DFT results

## InGa4AlN6 in P3m1, -3% uniaxial strain along [0001]
GFN1-xTB (tight binding) results
energy relative to the unstrained cell: 6.378 meV/atom
uniaxial stress, positive in tension: -5.032 GPa

## GeSi3 in P2/m, -1.6% biaxial strain in the (100) plane
SevenNet-0 (machine-learned potential) results
energy relative to the unstrained cell: 5.444 meV/atom
mean in-plane stress, positive in tension: -2.628 GPa

## barium calcium ruthenium oxide BaCaRuO4 in I4mm, -2% biaxial strain in the (001) plane
CHGNet 0.3.0 (machine-learned potential) results
energy relative to the unstrained cell: 5.022 meV/atom
mean in-plane stress, positive in tension: -2.980 GPa

## cobalt nickel silicide CoNi3Si4 in Pm, +3% uniaxial strain along [010], other dimensions held
PBE results
remark: doubtful
energy relative to the unstrained cell: 5.620 meV/atom

## HgZn3S4 in P3m1, -0.75% biaxial strain in the (0001) plane
PET-OMat-S (machine-learned potential) results
energy relative to the unstrained cell: 0.880 meV/atom
mean in-plane stress, positive in tension: -0.882 GPa

## monoclinic indium monoselenide, +1.5% uniaxial strain along [010]
PET-OMAD-S+D3(BJ) (machine-learned potential) results
energy relative to the unstrained cell: 1.005 meV/atom
uniaxial stress, positive in tension: 0.853 GPa

## indium gallium aluminum nitride InGaAl4N6 in P3m1, -0.75% biaxial strain in the (0001) plane
PET-OMat-S (machine-learned potential) results
energy relative to the unstrained cell: 1.626 meV/atom
mean in-plane stress, positive in tension: -3.030 GPa

## Co3Ni2Si10 in C2/m, +3% uniaxial strain along [010], other dimensions held
PBE results
remark: doubtful
energy relative to the unstrained cell: 9.619 meV/atom

## sodium iridium platinum oxide Na8IrPtO8 in P4/m, +3.6% uniaxial strain along [110]
PET-OMAD-S (machine-learned potential) results
energy relative to the unstrained cell: 3.686 meV/atom
uniaxial stress, positive in tension: 2.105 GPa

## copper(I) iodide, sheet, -1.5% uniaxial strain in its plane, at right angles to a shortest lattice vector
GFN1-xTB (tight binding) results
energy relative to the unstrained cell: 0.863 meV/atom
uniaxial stress, positive in tension: -0.381 N/m

## barium strontium zirconium oxide BaSrZr2O6 in Fm-3m, -2.4% biaxial strain in the (001) plane, other dimensions held
LDA results
energy relative to the unstrained cell: 24.84 meV/atom
mean in-plane stress, positive in tension: -12.36 GPa

## gallium antimonide, +2% biaxial strain in the (001) plane, other dimensions held
r2SCAN results
energy relative to the unstrained cell: 7.804 meV/atom
mean in-plane stress, positive in tension: 2.285 GPa